First-principles data

Compound & Space group & System & Method & Remark & Result \\
\hline
intermediate in the homogeneous gas-phase conversion of IrF$_{5}$I and HI into IrF$_{4}$I$_{2}$ and HF via protolysis & - & quartet, whose only reacting bonds are the old Ir-F and the new H-F & r2SCAN-D4//ωB97X-D3(BJ) & not checked against measurements; strong spin-orbit coupling is left out & enthalpy at 298 K relative to the separated reactants -42.9 kJ/mol \\
nickel disilicide & #225 & random substitution of nickel by cobalt, Ni-site fraction 36%, overall site fraction 12.1/100 & DFT-PBEsol & - & shortest distance from Co to the nearest Co 3.76 Å; shortest distance from Co to the nearest Ni 3.75 Å; shortest distance from Co to the nearest Si 2.27 Å; shortest distance from Ni to the nearest Ni 3.74 Å; shortest distance from Ni to the nearest Si 2.28 Å; shortest distance from Si to the nearest Si 2.61 Å \\
Ir–ring bond cleavage in Ir(cyclo[CCHCHCHCH])(CO)$_{2}$* on Ir(100) to give adsorbed Ir(CO)$_{2}$ and adsorbed cyclo[CCHCHCHCH] & - & - & harmonic transition-state theory on rev-vdW-DF2 & this method missed its lab check on barriers; an adsorbate's ring lies on the surface, and has nearly left its metal & log10 of the forward rate constant in s⁻¹ (200 °C) 5.3; log10 of the forward rate constant in s⁻¹ (300 °C) 6.7; log10 of the forward rate constant in s⁻¹ (400 °C) 7.6 \\
rearranged form of amorphous SiO2 with OH, then modified (added HCl: 4.1 per nm²) & - & recoil ejection of SiCl2 from the surface, kick along the outward normal to the group SiCl2 as a whole, which has 2 Si-O bonds to the surface and whose Si lies 2.29 Å below the highest atom, 1.45 nm² cell at 0 K & RPBE on r2SCAN geometries & not checked against measurements; a learned potential made the glass & frozen-atom removal energy (to take neutral SiCl2 far away with every atom frozen) 9.07 eV \\
alpha-aluminium oxide & #167 & carbon incorporated on the aluminum sublattice complexed with zirconium incorporated on the aluminum sublattice (CAl–ZrAl), charge -1, spin 1/2, about C1 symmetry, nucleus: O with 3 Al at 1.77 to 1.88 Å, 2.45 Å from the atom with the most spin & DFT-HSE06 & this charge is never the stable one & isotropic ¹⁷O hyperfine coupling a -23.8 MHz; axial ¹⁷O hyperfine coupling b (A∥ = a + 2b) -4.99 MHz; quadrupole coupling eQVzz/h of ¹⁷O 3.34 MHz; field-gradient asymmetry η 0.70; net spin on the atom (in its Voronoi cell) 0.029 electrons; net s spin on the atom (in its PAW sphere) 0.003 electrons \\
NiSi & Pnma & Pt-O pair (Pt on Ni's site and O off-centre on a vacant Ni site), MnP type structure, 96-site supercell, 3.42 Å apart, on lattice sites 3.34 Å apart, sharing 1 host neighbour, O beside 3 Si & RPBE on rescaled r2SCAN geometries & not checked against measurements; may include binding to the vacancy beside O; the interaction reaches far, so further shells and periodic images may matter & binding energy (positive if they attract) 0.126 eV \\
amorphous In-Ga oxide (In:Ga = 1:1) & - & O atom (bonded to 4 Ga; 2.57 Å from the defect) at an O vacancy with one H 3.7 Å away (charge -1; as H on metal; the missing O was bonded to 1 In and 2 Ga; the metals nearest to the vacant site are In at 1.5 Å, In at 2.0 Å, In at 2.4 Å, In at 3.3 Å and Ga at 3.3 Å) & HSE06 on r2SCAN geometries & such values missed their lab check; a learned potential made the glass; it may ionize in a larger cell; metals trap two of the electrons, and in HSE06 such forms are almost never as stable as charge +1 & quadrupole coupling C_Q of ¹⁷O 3.21 MHz \\
ZrO2 & P21/c & baddeleyite structure, axes a < b < c, β = 99°, in shear on (110) along [001], other stresses relaxed & DFT-r2SCAN & this method missed its lab check & ratio of the ideal strength to the shear modulus 0.121 \\
non-crystalline In-Zn oxide of metal composition In:Zn = 2:1 & - & Zn atom (bonded to 4 O; 2.78 Å from the defect) at interstitial H (charge +1; as a hydroxyl; nearest metals In at 2.6 Å, In at 2.7 Å, In at 2.7 Å, Zn at 2.8 Å and In at 2.9 Å) & DFT-r2SCAN & such values missed their lab check; a learned potential made the glass; includes a lasting rearrangement of the glass & quadrupole coupling C_Q of ⁶⁷Zn -29.8 MHz; field-gradient asymmetry η 0.76 \\
4-atom W nanocluster on a bare rutile TiO$_{2}$(110) support & - & most stable flat-lying geometry & r2SCAN+rVV10 & depends on the slab's thickness & shortest W-W distance within the cluster 2.42 Å; shortest distance to a surface O atom 1.99 Å; net Bader charge on the cluster 2.66 e; net Hirshfeld spin moment on the cluster 2.0 μB; adhesion energy against the free cluster frozen in this shape (positive if bound) 10.00 eV \\
non-crystalline In-Ga oxide of metal composition In:Ga = 3:1 & - & In atom (bonded to 5 O at 2.05 to 2.30 Å), quenched, defect-free, sample ID 6 & r2SCAN with semicore states & such values missed their lab check, which had only other elements; a learned potential made the glass; the sign means little, as η is near 1 & quadrupole coupling C_Q of ¹¹⁵In 293 MHz \\
S diffusion along the coincidence interface of Cu(111) with two sheets of graphene & - & matched at 12:13 surface cells, rotated by 16.1°, graphene strained by -1.5% and -1.5% & RPBE+D4 & the same calculation in r2SCAN missed its lab check; an idealized interface & segregation energy from its most stable site in bulk Cu (negative if bound) -1.45 eV \\
orthorhombic (Pca2_1) ZrO$_{2}$(001) ferroelectric capacitor with Ti-terminated TiN(111) electrodes at zero bias & - & 8 cation planes thick, rock-salt TiN strained to fit the film, abrupt single-domain model, polarization counted from cubic fluorite, with 1/2 H added for each outermost cation at its top interface & PBEsol with a finer k-mesh on r2SCAN+rVV10 geometries & not checked against measurements & energy difference between the polarities (polarized up minus down) -0.14 J/m² \\
reaction of Sn(CH$_{3}$)$_{2}$I$_{2}$ with HI to form Sn(CH$_{3}$)I$_{3}$ and CH$_{4}$ in the gas phase & - & - & transition-state theory with Eckart tunneling on PBE0-D3(BJ)//ωB97X-D3(BJ) & the same calculation in ωB97M-V missed its lab check on rates & log10 of the rate constant in cm³ molecule⁻¹ s⁻¹ (100 °C, high-pressure limit) -27.1; log10 of the rate constant in cm³ molecule⁻¹ s⁻¹ (200 °C, high-pressure limit) -24.3; log10 of the rate constant in cm³ molecule⁻¹ s⁻¹ (300 °C, high-pressure limit) -22.5; log10 of the rate constant in cm³ molecule⁻¹ s⁻¹ (400 °C, high-pressure limit) -21.1 \\
rhombohedral yttrium oxide fluoride & #166 & arsenic incorporated on the oxygen sublattice (AsO) & DFT-r2SCAN & - & Bader charge of the As atom (defect charge +7) 2.75 e; Bader charge of the As atom (defect charge +5) 1.64 e; Bader charge of the As atom (defect charge +3) 0.50 e; Bader charge of the As atom (defect charge +1) -0.58 e; Bader charge of the As atom (defect charge 0) -1.08 e; Bader charge of the As atom (defect charge -1) -1.59 e \\
cubic Y2O3 & Ia-3 & Co on Y's site, on the Y site with 6 O neighbours at a mean 2.28 Å, net spin 3 μB at charge -1 and 2 μB at charge -2, in a metastable form at charge -1 & DD-r2SCAN + one-dimensional multiphonon theory with HSE06 coupling & a lower electronic state was found; a real capture probably passes through an excited state; one vibration describes it poorly; such values missed their lab check badly, and real capture can be far faster & direct multiphonon capture cross-section at 300 K (electron capture at charge -1) 6.4e-19 cm² \\
aqueous SiH$_{2}$(GeH$_{3}$)-GeH$_{3}$ + HF + H$_{3}$O⁺ reaction (Si–Ge cleavage, SiGe cluster model) & - & 3 extra explicit H2O, [preassociated etchant] = 1 M, associative mechanism & ωB97M-V/SMD//B3LYP-D4 & this method missed its lab check; in ωB97M-V/SMD it lies below a neighboring minimum, so is no barrier from that side & Gibbs energy of the third transition state relative to the separated reactants (2 H transfers, 25 °C) 119.3 kJ/mol \\
cubic diamond (carbon) & - & aluminum on a lattice site complexed with beryllium on a lattice site (AlC–BeC), charge -1, atom: C with 3 C at 1.51 to 1.52 Å and 1 Al at 1.86 Å, 1.9 Å from the defect & r2SCAN ΔSCF & such values missed their lab check; one k-point can split like atoms by about 0.3 eV & core-level C 1s binding-energy shift (relative to the perfect crystal) -3.12 eV; initial-state part of the C 1s shift (relative to the perfect crystal) -3.20 eV; final-state (screening) part of the C 1s shift (relative to the perfect crystal) 0.08 eV \\
4H-carborundum & - & ruthenium interstitial (Ru$_{\mathrm{i}}$), net magnetization 1 μB (q = +1), 0 μB (q = 0), metastable geometry for q = 0 & DFT-HSE06 & one charge is never the lowest (negative U) & transition level above valence band (+1/0) 2.61 eV; transition level below conduction band (+1/0) 0.53 eV \\
monoclinic hafnium dioxide & - & silicon incorporated on the hafnium sublattice complexed with titanium incorporated on the hafnium sublattice (SiHf–TiHf), charge +1, spin 1/2, about C1 symmetry, nucleus: O with 1 Si at 1.77 Å and 2 Hf at 2.35 to 2.50 Å, with the most spin & r2SCAN on HSE06 geometries & a lower, rearranged state exists; in a test radical the isotropic part was over 25% off the all-electron value & isotropic ¹⁷O hyperfine coupling a -81.6 MHz; axial ¹⁷O hyperfine coupling b (A∥ = a + 2b) -74.6 MHz \\
non-crystalline In-Zn oxide of metal composition In:Zn = 1:2 & - & Zn atom (with a share of the trapped electrons; neighbours O at 1.92 and 1.98 Å; nearest metal Zn at 2.40 Å; 2.07 Å from the defect) at an O vacancy holding one H (charge -1; as H on metal; the missing O was bonded to 1 In and 3 Zn; nearest metals Zn at 1.9 Å, Zn at 2.1 Å, In at 2.3 Å, Zn at 2.4 Å and Zn at 2.8 Å) & LAK ΔSCF on r2SCAN geometries & not checked against measurements; a learned potential made the glass; it may ionize in a larger cell; metals trap two of the electrons, and in HSE06 such forms are almost never as stable as charge +1; without the cell's charged background, about 0.2 eV higher per unit of positive charge & core-level Zn 2p binding-energy shift (relative to its element's mean in the defect-free film) -0.10 eV \\
gallium mononitride & - & boron incorporated on the gallium sublattice complexed with a vacant gallium site (BGa–VGa), charge -1, C1 symmetry, local vibrational mode: the 5th highest of 6 found about its light atoms, in a phonon gap & DFT-r2SCAN & - & share of the mode's kinetic energy (on the defect's B) 0.23; share of the mode's kinetic energy (on an N 1.59 Å from the defect's B) 0.21; share of the mode's kinetic energy (on an N 1.68 Å from the defect's B) 0.14; share of the mode's kinetic energy (on an N 1.64 Å from the defect's B) 0.11; share of the mode's kinetic energy (on an N 1.66 Å from the defect's B) 0.10; angle of the motion from the c axis (for the defect's B) 40 degrees \\
bare Cu(100) surface & - & reaction SiH2Cl2 → SiH2Cl* + Cl* (dissociative adsorption), 1.01 nm² surface cell & r2SCAN+rVV10 & - & Bader charge of the reacting Si atom at the transition state 1.88 e; Bader charge of the reacting Cl atom at the transition state -0.59 e \\
polar orthorhombic (Pca21) HfO2 with Al on 6.25% of the cation sites and Mo on 3.12% of the cation sites & - & stress-free, one quasi-random Hf29Al2MoO64 cell & r2SCAN+rVV10 & not checked against measurements & mean optical permittivity 4.79 \\